formula & symmetry & theory & hole effective mass (harmonic mean over directions) [mₑ] \\
\hline
monoclinic Cd5MgS3Te3 & No. 8 & AM05+U & 0.273 \\